* I41/amd ZrSiO4(100) on F-43m BAs(111)A, fit 2: r²SCAN+rVV10 with HSE06 band edges valence band offset Ev(film) − Ev(substrate) -4.38 eV, conduction band offset Ec(film) − Ec(substrate) 0.358 eV
* Ta3Ag in contact with a-ZrO2: DFT-r2SCAN (remark: a learned potential made the glass) workfunction of the detached gate metal 3.93 eV, work of separation W_sep without relaxation 2.00 J/m²